[DFT (PBEsol)] Ce2IrGe [P21/m]: formation energy = -0.71 eV per atom
[r2SCAN meta-GGA] Pb3Cd2S5 [C2/m]: formation energy = -0.67 eV per atom